Simulation summary

MoS7Se3W4 (Cm, monoclinic) by HSEsol+SOC → calculated E_g 1.38 eV
F6PdTl2 (P-3m1, trigonal), (10-10) facet, film thickness 10.2 Å by r2SCAN → ionisation energy 7.03 eV
6R-Se2Ta (R3m, rhombohedral), La_Ta (site 1 of 2), substitution level 1/8 by HSE06 (remark: doubtful: the cells may differ in a second way, such as a distortion that only some of them made, so their differences needn't come from the stated change) → density of states within about 0.4 eV of the Fermi energy 0.348 states/eV per atom
K2PtH4 (P42/mnm), (100) surface, 5.6 Å film by HISS → calculated E_g 4.60 eV
Cu3Au-type CrPt3, Ca_Cr, substitution level 1/8 by HSE06 → density of states within about 0.4 eV of the Fermi energy 0.742 states/eV per atom, spin polarization near the Fermi level 26.35 %, largest local magnetic moment (spin contribution) 3.469 μ_B
GeLaPPd (P4/nmm, tetragonal), (100) facet, film thickness 12.5 Å by HSE06 → calculated E_g 0.00 eV
CaFeGaO4 (Cmcm, orthorhombic) by r2SCAN → calculated largest energy gap near the Fermi level 2.334 eV, calculated ε(lowest unoccupied) − ε(highest occupied) 2.334 eV
AsCrTe (Pca21, orthorhombic), (100) facet, film thickness 9.4 Å by HSE12 → ionisation energy 5.41 eV
Ga2Rh2Sr (Fddd, orthorhombic), (010) facet, film thickness 5.2 Å by vdW-DF-cx (remark: doubtful: it includes the strain energy of another functional's geometry) → surface energy per unit area 1.47 J m⁻²
tetragonal HfO2 by B3LYP → calculated largest energy gap near the Fermi level 6.666 eV, calculated ε(lowest unoccupied) − ε(highest occupied) 6.666 eV [lab value: HfO2 (phase not stated): band gap 6.0 eV (gate oxide)]
MoSi4Ti5 (P4/m, tetragonal) by mBEEF → E_form -0.72 eV atom⁻¹
Fe3Al2B2 (Cmmm), (110) surface, 11.4 Å film by HISS → total magnetic moment per atom 0.80 μB per atom